AlCl3 on the clean Ta-terminated (0001) surface of θ-TaN (non-dissociative adsorption, θ = 1.12 nm⁻²) was studied in vdW-DF2 (remark: the surface is metastable, as it has a lower form; at best metastable, as a reacted form is lower in r2SCAN+rVV10), where its shortest bond from adsorbate Al to surface Ta equals 2.86 Å.